DFT results

Calculations on a substitutional La impurity at the Sr site (14-fold site) in Sr₅As₃ (No. 193) (1 in 30) with rev-vdW-DF2 yield a density of states within about 0.4 eV of the Fermi energy of 0.290 states/eV per atom.

Calculations on a substitutional Br impurity at the F site (2-fold site) in Rb₂TiF₅ (No. 123) (1 in 20) with GGA-PBEsol yield a density of states within about 0.4 eV of the Fermi energy of 0.338 states/eV per atom, a spin polarization P close to the Fermi level of 98.96 %, a net magnetic moment of the simulation cell (spin only) of 4 μ_B and a maximum spin magnetic moment on a single atom of 0.792 μ_B.

Calculations on a neutral Pt vacancy in Ca2PtPdSn4 (Amm2) (32-atom cell) with r²SCAN yield a density of states within about 0.4 eV of the Fermi energy of 0.344 states/eV per atom.

Calculations on hcp Au (P63/mmc) with r²SCAN yield a density of states within about 0.4 eV of the Fermi energy of 0.298 states/eV per atom.

Calculations on a neutral Ta vacancy defect in HfTaAl₄ (No. 216) (24-atom cell) with DFT-LDA yield a density of states within about 0.4 eV of the Fermi energy of 0.520 states/eV per atom.

Calculations on a neutral Mg-on-In antisite defect in Mg₂Ni₃In (No. 194) (36-atom cell) with HSE yield a density of states within about 0.4 eV of the Fermi energy of 0.416 states/eV per atom.

Calculations on a substitutional Pb impurity at the Ga site in In₃GaNAs₃ (No. 1) (1 in 4) with HSE yield a density of states within about 0.4 eV of the Fermi energy of 0.087 states/eV per atom.

With DFT-LDA, we obtain for a neutral La vacancy defect (next to 3 Al and 4 Si) in La₂AlSi (No. 38) (48-atom cell) a density of states within about 0.4 eV of the Fermi energy of 0.857 states/eV per atom.

With r²SCAN+rVV10, we obtain for a neutral Mn-on-Sb antisite (4-fold site) in CaMnSb2 (P4/nmm) (32-atom cell) (remark: not the ground state; doubtful) a density of states within about 0.4 eV of the Fermi energy of 0.382 states/eV per atom and a net magnetic moment of the simulation cell (spin only) of 39.53 μ_B.

With GFN1-xTB (tight binding), we obtain for a neutral Si-on-Ge antisite defect in Si₃C₂Ge (No. 31) (24-atom cell) a density of states within about 0.4 eV of the Fermi energy of 0.129 states/eV per atom.

With r²SCAN, we obtain for Heusler VRu₂Ga a density of states within about 0.4 eV of the Fermi energy of 0.222 states/eV per atom.

With HSE, we obtain for a substitutional Lu atom in Pt (No. 139) (1 in 36) a density of states within about 0.4 eV of the Fermi energy of 1.063 states/eV per atom.

With optB88-vdW, we obtain for a substitutional vanadium impurity at the Ti site in TiRh₄Zn₂Al (No. 123) (1 in 4) a density of states within about 0.4 eV of the Fermi energy of 0.274 states/eV per atom.

Calculations on a substitutional Co impurity at the Au site in NbAu₂ (No. 191) (1 in 18) with HSE yield a density of states within about 0.4 eV of the Fermi energy of 0.287 states/eV per atom.

With DFT-LDA, we obtain for a neutral Sc-on-Ni antisite in ScCo2NiC (P4/mmm) (30-atom cell) a density of states within about 0.4 eV of the Fermi energy of 0.582 states/eV per atom.

Calculations on a neutral Ga vacancy defect in Y₂GaSi₂ (No. 127) (30-atom cell) with HSE yield a density of states within about 0.4 eV of the Fermi energy of 0.294 states/eV per atom.

Calculations on a substitutional Se impurity at the Te site in A15 Nb₃Te (6.25% Se) with r²SCAN yield a density of states within about 0.4 eV of the Fermi energy of 0.517 states/eV per atom.

With r²SCAN, we obtain for a neutral U vacancy in USn3 (P4/mmm) (32-atom cell) a density of states within about 0.4 eV of the Fermi energy of 0.667 states/eV per atom, a spin polarization P close to the Fermi level of 2.79 % and a maximum spin magnetic moment on a single atom of 2.522 μ_B.

With DFT-LDA, we obtain for Pd₅SnSe (No. 123) a density of states within about 0.4 eV of the Fermi energy of 0.585 states/eV per atom.

With r²SCAN, we obtain for a neutral Pd vacancy defect (next to 4 As) in Zr₃Pd₃NiAs₄ (No. 6) (33-atom cell) a density of states within about 0.4 eV of the Fermi energy of 0.276 states/eV per atom.

With DFT-LDA, we obtain for Cd substituting for Cu in Cu2GeS3 (Imm2) (1 in 10) a density of states within about 0.4 eV of the Fermi energy of 0.135 states/eV per atom.

Calculations on a neutral Sb vacancy defect (next to 10 Zr) in Zr₁₀MnSb₅ (No. 5) (32-atom cell) with r²SCAN yield a density of states within about 0.4 eV of the Fermi energy of 0.820 states/eV per atom, a spin polarization P close to the Fermi level of 5.07 %, a net magnetic moment of the simulation cell (spin only) of 5.266 μ_B and a maximum spin magnetic moment on a single atom of 3.647 μ_B.

With GGA-PBEsol, we obtain for the neutral Ba self-interstitial in Ba₈RhPt₃ (No. 166) (24-atom cell) a density of states within about 0.4 eV of the Fermi energy of 0.731 states/eV per atom.

Calculations on Ca5GaGe2 (I4/mcm) with HISS (remark: doubtful: the average over energy may be far from the value at the Fermi level itself, and can even change the other way) yield a density of states within about 0.4 eV of the Fermi energy of 0.471 states/eV per atom.